Calculations on hexagonal PtSn(10-10) on tetragonal AgGaS2(101) with r2SCAN+rVV10 yield a shortest interatomic distance across the interface of 2.52 Å and an interface dipole of -0.614 eV. Calculations on MAX-phase Ti2AlN(0001) on trigonal Si3N4(10-10) with r2SCAN+rVV10 yield a shortest interatomic distance across the interface of 2.04 Å and an interface dipole of -0.836 eV. Calculations on fcc Co(110) on scheelite CaWO4(112) with r2SCAN+rVV10 yield a shortest interatomic distance across the interface of 1.98 Å and an interface dipole of 0.471 eV. Calculations on rhombohedral GeTe(11-20) on cubic C(100), fit 3 with r2SCAN+rVV10 yield a shortest interatomic distance across the interface of 2.02 Å. Calculations on hexagonal Zr3Al3C5(0001) on tetragonal SrHCl(001) with r2SCAN+rVV10 yield a shortest interatomic distance across the interface of 2.48 Å and an interface dipole of 0.0241 eV. With r2SCAN+rVV10, we obtain for fcc Au(111) on orthorhombic GeSe(100) a shortest interatomic distance across the interface of 2.60 Å and an interface dipole of 0.683 eV. Calculations on P6/mmm YB2(10-11) on P21/c SrBiO3(010) with r2SCAN+rVV10 yield a shortest interatomic distance across the interface of 1.36 Å and an interface dipole of -0.450 eV. Calculations on fcc Au(111) on tetragonal PtS(101) with r2SCAN+rVV10 yield a shortest interatomic distance across the interface of 2.36 Å and an interface dipole of 0.0948 eV. Calculations on P4/nmm ZrS(001) on F-43m InAs(110) with r2SCAN+rVV10 yield a shortest interatomic distance across the interface of 2.92 Å and an interface dipole of -1.17 eV. Calculations on fcc Pb(100) on monoclinic Al2O3(100) with r2SCAN+rVV10 yield a shortest interatomic distance across the interface of 3.33 Å and an interface dipole of 0.0560 eV. With r2SCAN+rVV10, we obtain for fcc Cu(100) on scheelite-type HfGeO4(001) a shortest interatomic distance across the interface of 2.06 Å and an interface dipole of 0.587 eV. With r2SCAN+rVV10, we obtain for fcc Au(100) on monoclinic Ba2ZnO3(001), fit 2 a shortest interatomic distance across the interface of 2.19 Å and an interface dipole of 2.13 eV. Calculations on CsCl-type YbIn(110) on hexagonal BN(0001) with r2SCAN+rVV10 yield a shortest interatomic distance across the interface of 3.49 Å and an interface dipole of 0.908 eV. Calculations on tetragonal Zr2Ni(110) on rhombohedral Fe2O3(10-11) with r2SCAN+rVV10 yield a shortest interatomic distance across the interface of 2.02 Å and an interface dipole of -1.61 eV. With r2SCAN+rVV10, we obtain for monoclinic Ir4Si5(10-1) on rhombohedral YOF(0001) a shortest interatomic distance across the interface of 1.84 Å and an interface dipole of 0.941 eV. With r2SCAN+rVV10, we obtain for cubic TiN(100) on half-Heusler LiZnP(110) a shortest interatomic distance across the interface of 2.10 Å and an interface dipole of -0.572 eV. Calculations on Fm-3m ScAs(100) on R3m MoS2(0001) with r2SCAN+rVV10 yield a shortest interatomic distance across the interface of 3.20 Å and an interface dipole of -0.286 eV. With r2SCAN+rVV10, we obtain for cubic CoGa(111) on hexagonal BN(0001) a shortest interatomic distance across the interface of 2.26 Å and an interface dipole of 1.06 eV. Calculations on fcc Ag(110) on cubic AgSbF6(110) with r2SCAN+rVV10 yield a shortest interatomic distance across the interface of 2.37 Å and an interface dipole of -2.89 eV. With r2SCAN+rVV10, we obtain for cubic TiN(100) on 4H SiC(10-10) a shortest interatomic distance across the interface of 1.80 Å and an interface dipole of -2.09 eV. With r2SCAN+rVV10, we obtain for tetragonal CrO2(100) on cubic CaSe(100) a shortest interatomic distance across the interface of 2.28 Å and an interface dipole of 1.59 eV. With r2SCAN+rVV10, we obtain for δ-Ni2Si(001) on layered LiNbO2(0001) a shortest interatomic distance across the interface of 2.11 Å and an interface dipole of 3.07 eV. Calculations on fcc Rh(111) on trigonal BaMg2As2(0001) with r2SCAN+rVV10 yield a shortest interatomic distance across the interface of 2.47 Å and an interface dipole of 2.05 eV. With r2SCAN+rVV10, we obtain for fcc Pt(111) on tetragonal NbO2(101) a shortest interatomic distance across the interface of 2.06 Å and an interface dipole of 2.28 eV. With r2SCAN+rVV10, we obtain for fcc Al(110) on rhombohedral LaCuO2(11-20), fit 3 a shortest interatomic distance across the interface of 1.76 Å and an interface dipole of 2.04 eV. With r2SCAN+rVV10, we obtain for Fm-3m Al(111) on C2/c Al2Ge2O7(11-1), fit 2 a shortest interatomic distance across the interface of 1.88 Å and an interface dipole of 0.100 eV. With r2SCAN+rVV10, we obtain for hexagonal CdS(11-20) on trigonal SiO2(01-11) a shortest interatomic distance across the interface of 2.08 Å. With r2SCAN+rVV10, we obtain for orthorhombic Sb2Se3(101) on cubic Cu3NbS4(110) a shortest interatomic distance across the interface of 2.31 Å. Calculations on Im-3m W(110) on P63/mmc SrIn2P2(0001) with r2SCAN+rVV10 yield a shortest interatomic distance across the interface of 2.74 Å and an interface dipole of 0.377 eV. With r2SCAN+rVV10, we obtain for cubic Si(100) on cubic C(100), fit 3 a shortest interatomic distance across the interface of 1.90 Å. With r2SCAN+rVV10, we obtain for tetragonal MoO2(100) on tetragonal Sr4P2O(001), fit 4 a shortest interatomic distance across the interface of 2.39 Å and an interface dipole of 2.52 eV. Calculations on fluorite-type PrH2(111) on tetragonal PbTiO3(100) with r2SCAN+rVV10 yield a shortest interatomic distance across the interface of 1.98 Å and an interface dipole of -0.535 eV.